{"compound": "rhombohedral Ti3NbC2", "space_group": "R-3m", "method": "LDA", "calculated density [g/cm^3]": 5.64, "E_compound − E_competing phases [meV/atom]": 72, "total DOS at the Fermi energy [per eV per atom]": 0.69}
{"compound": "hexagonal Hf5Ge3B", "space_group": "P6_3/mcm", "method": "r2SCAN", "elongation of the crystal's equilibrium form": 1.12, "flatness of the minimum-surface-energy crystal shape": 1, "area fraction of the dominant facet family in the Wulff shape [%]": 48.1, "surface energy weighted by Wulff facet area fractions [J m⁻²]": 1.88, "formation energy at a particle size of 5 nm [eV atom⁻¹]": -0.542, "particle sphericity from the Wulff construction": 0.94}
{"compound": "beta-TaON", "space_group": "P21/c", "method": "evGW0", "computed bandgap energy [eV]": 3.16, "measured": "band gap 2.29 eV"}
{"compound": "SrY2O4", "space_group": "Pnma", "method": "r2SCAN", "elongation of the crystal's equilibrium form": 1.07, "flatness of the minimum-surface-energy crystal shape": 1.156, "area fraction of the dominant facet family in the Wulff shape [%]": 27, "surface energy weighted by Wulff facet area fractions [J m⁻²]": 1.23, "formation energy at a particle size of 5 nm [eV atom⁻¹]": -3.482, "particle sphericity from the Wulff construction": 0.93}
{"compound": "Ni2PtB", "space_group": "Cmcm", "method": "r2SCAN", "magnetic moment [Bohr magnetons per atom]": 0.00}
{"compound": "orthorhombic SrCu5Al7", "space_group": "Imm2", "method": "r2SCAN", "average volume per atom [Å^3/atom]": 15.2}
{"compound": "orthorhombic TaIrSi (0 1 2)", "space_group": "Pnma", "method": "r2SCAN", "surface energy per unit area [J m⁻²]": 2.64}
{"compound": "orthorhombic NbSn (2 1 0)", "space_group": "Pnma", "method": "r2SCAN", "surface energy per unit area [J m⁻²]": 0.90}
{"compound": "monoclinic LiV3O8", "space_group": "P2_1/m", "method": "DD-r2SCANH", "computed bandgap energy [eV]": 3.99}
{"compound": "monoclinic Zr2Ta2C3", "space_group": "C2/m", "system": "S_i", "method": "r2SCAN", "net cell magnetic moment change ΔM for one added S atom [Bohr magnetons]": 0.00}
{"compound": "corundum-type Tl2O3", "method": "r2SCAN", "computed bandgap energy [eV]": 0.00, "measured": "Tl2O3 (Ia-3): band gap 1.4 eV"}
{"compound": "orthorhombic CdBe2Se3", "space_group": "Fdd2", "system": "Na_i", "method": "r2SCAN, against HSE06's band edges", "donor depth below E_c [eV]": 0.54, "energy of the defect's acceptor level (E_VBM = 0) [eV]": 3.00, "ionization energy of the deepest defect level, measured from the nearer band edge [eV]": 0.54}
{"compound": "Sr2PdIn3", "space_group": "Cm", "system": "(20-1) surface", "method": "RPBE", "adsorption energy of atomic hydrogen at the GGA-RPBE level [eV]": -0.09}
{"compound": "cubic ZrTaCo4 (2 1 0)", "space_group": "F-43m", "method": "r2SCAN", "WF [eV]": 3.98}
{"compound": "monoclinic Hg3Al2Se6", "space_group": "C2", "method": "DD-r2SCANH with spin-orbit coupling", "E_g^dir − E_g (DD-r2SCANH) [eV]": 0.00}
{"compound": "orthorhombic Y3Au4Al7", "space_group": "Immm", "method": "r2SCAN", "formation energy from the elements [eV atom⁻¹]": -0.70}
{"compound": "Ca2InN", "space_group": "Cmcm", "system": "(001) surface", "method": "RPBE", "remark": "on (001), next to Ca and In", "E_ads(dissociated N2, adjacent fragments, RPBE) [eV]": 1.71}
{"compound": "MgPd2Ag", "space_group": "I4/mmm", "system": "(116) surface", "method": "r2SCAN", "surface energy per unit area [J m⁻²]": 1.39}
{"compound": "trigonal Hf6C2N3", "space_group": "P-31m", "method": "r2SCAN", "shear modulus [GPa]": 146, "elastic modulus (E) [GPa]": 361}
{"compound": "AlB2-type ScB2", "space_group": "P6/mmm", "system": "(10-12) surface", "method": "r2SCAN", "surface energy per unit area [J m⁻²]": 3.07}
{"compound": "SrZn2Sb2", "space_group": "P-3m1", "system": "(10-11) surface", "method": "r2SCAN", "surface energy per unit area [J m⁻²]": 0.33}
{"compound": "monoclinic Cu2Al2Se3S", "space_group": "C2", "method": "HSE06", "average volume per atom [Å^3/atom]": 21.1}
{"compound": "tetragonal Ba3Y2O6 (1 0 3)", "space_group": "I4/mmm", "method": "r2SCAN", "surface energy per unit area [J m⁻²]": 0.79}
{"compound": "orthorhombic Hf3Co2Si3", "space_group": "Cmcm", "method": "r2SCAN", "formation energy from the elements [eV atom⁻¹]": -0.82}